First-principles data

We ran r2SCAN+rVV10 on ferroelectric orthorhombic (Pca2_1) Hf$_{0.5}$Zr$_{0.5}$O$_2$(111) sandwiched between short-circuited Rh(111) electrodes (6 cation planes thick, ordered alloy, fcc Rh strained to fit the film, abrupt single-domain model, polarization counted from cubic fluorite, polarized from bottom to top, with one O vacancy just above cation plane 5 from the bottom (by its place in the cubic fluorite), on a site that is fourfold in the bulk, one per 45 Å², neutral cell) (remark: not checked against measurements) and found that its distance of the closest zirconium atom from the vacancy site in the optimised geometry is 2.36 Å, its distance of the closest oxygen atom from the vacancy site in the optimised geometry is 2.21 Å and its distance of the closest hafnium atom from the vacancy site in the optimised geometry is 2.29 Å. When ferroelectric orthorhombic (Pca2_1) Hf$_{0.5}$Zr$_{0.5}$O$_2$(001) sandwiched between short-circuited Co-terminated CoSi$_2$(001) electrodes (8 cation planes thick, ordered alloy, fluorite-type CoSi2 strained to fit the film, abrupt single-domain model, polarization counted from cubic fluorite, polarized from bottom to top, with one O vacancy in the outermost layer at the top interface, one per 53 Å², neutral cell) is calculated with r2SCAN+rVV10 (remark: not checked against measurements; the electrode is strained by up to 5.1%), the distance of the closest zirconium atom from the vacancy site in the optimised geometry is 1.96 Å, the distance of the closest oxygen atom from the vacancy site in the optimised geometry is 2.38 Å, the distance of the closest hafnium atom from the vacancy site in the optimised geometry is 2.09 Å and the distance of the closest cobalt atom from the vacancy site in the optimised geometry is 1.73 Å. When a zero-bias junction of FE Hf$_{0.5}$Zr$_{0.5}$O$_2$(001) (Pca2_1) with O-terminated IrO$_2$(100) on both sides (8 cation planes thick, ordered alloy, rutile IrO2 strained to fit the film, abrupt single-domain model, polarization counted from cubic fluorite, polarized from bottom to top, with one O vacancy in the outermost layer at the bottom interface, one per 79 Å², neutral cell) is calculated with r2SCAN+rVV10 (remark: not checked against measurements; the film became distorted at an interface), the distance of the closest zirconium atom from the vacancy site in the optimised geometry is 2.62 Å, the distance of the closest oxygen atom from the vacancy site in the optimised geometry is 1.79 Å and the distance of the closest hafnium atom from the vacancy site in the optimised geometry is 2.05 Å. We ran r2SCAN+rVV10 on a shorted capacitor of polar (Pca21) Hf0.5Zr0.5O2 (001) between Ti-ended TiN(111) electrodes (8 cation planes thick, ordered alloy, rock-salt TiN strained to fit the film, abrupt single-domain model, polarization counted from cubic fluorite, polarized from bottom to top, with one O vacancy in the outermost layer at the top interface, one per 79 Å², neutral cell) (remark: not checked against measurements; the film became distorted at an interface) and found that its distance of the closest zirconium atom from the vacancy site in the optimised geometry is 2.26 Å, its distance of the closest titanium atom from the vacancy site in the optimised geometry is 2.01 Å, its distance of the closest oxygen atom from the vacancy site in the optimised geometry is 2.59 Å and its distance of the closest hafnium atom from the vacancy site in the optimised geometry is 2.22 Å. We ran r2SCAN+rVV10 on ferroelectric orthorhombic (Pca2_1) Hf$_{0.5}$Zr$_{0.5}$O$_2$(001) sandwiched between short-circuited Si-terminated MoSi$_2$(001) electrodes (8 cation planes thick, ordered alloy, tetragonal MoSi2 strained to fit the film, abrupt single-domain model, polarization counted from cubic fluorite, polarized from bottom to top, with one O vacancy in the outermost layer at the top interface, one per 53 Å², neutral cell) (remark: not checked against measurements) and found that its distance of the closest zirconium atom from the vacancy site in the optimised geometry is 1.90 Å, its distance of the closest silicon atom from the vacancy site in the optimised geometry is 2.77 Å, its distance of the closest oxygen atom from the vacancy site in the optimised geometry is 1.98 Å and its distance of the closest hafnium atom from the vacancy site in the optimised geometry is 2.27 Å.